Calculated properties

Crystal & Symmetry & System & measured & Theory & Remark & Result \\
\hline
TiPt2NiSi4 & Pm & - & - & PBE & - & minimum distance from Ni to its nearest neighbors 2.363 Å; largest Ni–ligand distance in the first coordination shell 2.912 Å \\
CuLaC$_2$O$_6$ & #148 & - & - & PBE+U+D3 & doubtful & effective mass of electrons 2.35 mₑ \\
AlBNP & #8 & - & - & r2SCAN & - & minimum distance from B to its nearest neighbors 1.575 Å; largest B–ligand distance in the first coordination shell 1.967 Å \\
Ba2TiNbO6 & P4/mmm & -2% biaxial strain in the (001) plane & - & PBE & - & average DOS within approximately ±0.2 eV of the Fermi level 0.205 states/eV per atom; elastic strain energy 12.57 meV/atom; average in-plane stress (σ$_{xx}$ + σ$_{yy}$)/2 (tensile > 0) -7.533 GPa \\
D022 TiAl$_3$ & - & - & - & PET-MAD-S 1.6 (machine-learned potential) & - & cell volume per atom 15.6 Å3/atom \\
SnSi$_2$ & #119 & - & - & r2SCAN & - & cell volume per atom 24.6 Å3/atom \\
ordered Al$_{0.75}$In$_{0.25}$P & #38 & under uniaxial strain of +1.5% in the [100] direction & - & PBE & without LO-TO splitting & top zone-centre optical mode 421 cm^-1 \\
ordered BaZr$_{0.5}$Ti$_{0.5}$O$_3$ & #123 & under uniaxial strain of +1% in the [110] direction & - & PBEsol & - & calculated E$_g$ (direct) 1.926 eV \\
NaCrSSe & #160 & - & - & PBE & - & cell volume per atom 19.6 Å3/atom \\
PbSiSb$_2$ & #160 & - & - & LDA & - & cell volume per atom 33.3 Å3/atom \\
PdS$_2$ & #194 & - & PdS2 (orthorhombic, Pbca): density = 4.71 g/cm³ & PBE+D3(BJ) & - & volumetric mass density 4.686 g/cm^3; nearest-neighbor distance averaged over all atoms 2.228 Å; a 3.860 Å; c 9.368 Å; minimum distance from Pd to any other atom 2.466 Å \\
Ga$_6$P$_3$As$_2$Sb & #8 & - & - & PBEsol & - & cell volume per atom 22.2 Å3/atom \\